DFT results

Be2Te3Zn (010) (space group Cc) (12.2 Å film) was studied in DFT (PBEsol), where its electron affinity χ equals 3.46 eV.